1. Tb4Sb3Te (space group Pm-3m): r2SCAN+rVV10 shear modulus G 43 GPa, modulus of elasticity 107 GPa
2. LaAuZnAs2 (space group Cm): r2SCAN+rVV10 shear modulus G 30 GPa, modulus of elasticity 81 GPa